formula & system & method & remark & Arrhenius activation energy of the reaction from the adsorbed state at 400 °C [eV] & log10(k/s⁻¹) from the adsorbed state at 400 °C & log10 k$_{r}$ (reverse reaction, k$_{r}$ in s⁻¹) at 400 °C & log10 of the probability of reaction per gas-surface collision at 400 °C \\
\hline
amorphous SiO2 with 4.1 OH per nm² & reaction O-[C3H9Si]* + MoF6 → O-MoF5* + [C3H9Si]F at a full inhibitor layer of (dimethylamino)trimethylsilane (bound by SiMe3(NMe2) + H* → SiC3H9* + C2H7N; 2.8 per nm²), 1.45 nm² cell, gas at 10 Pa & transition-state theory on HSE06-D3(BJ)//r²SCAN+rVV10 & not checked against measurements; one patch of a glass that a learned potential made; the slab has a lower form; with estimated vibrations & 2.06 & -3.1 & -3.1 & -16.7 \\